First-principles data

Crystal	Space group	Case	Functional	Work function [eV]
dicobalt germanide	P4/nmm	(001) slab, film 11.7 angstroms in thickness	r²SCAN	4.5
VCr7	I4/mmm	(100) slab, film 4.0 angstroms in thickness	vdW-DF2	4.8
CoAu3Al6	P3m1	(11-20) slab, film 8.5 angstroms in thickness	BEEF-vdW	4.8
MnRuNiAl	F-43m	(110) surface, 8.2 Å film	DFT-LDA	4.7
LaYNiCu	F-43m	(110) slab, film 7.3 angstroms in thickness	HSE	2.9
WCo2Ni	I4/mmm	(100) slab, film 7.2 angstroms in thickness	GGA-PBEsol	4.9
BaCu2P4	Fddd	(010) slab, film 12.6 angstroms in thickness	r2SCAN+SOC	3.6
Cu5Al2Si	I4/mmm	(100) surface, 3.8 Å film	r²SCAN	4.5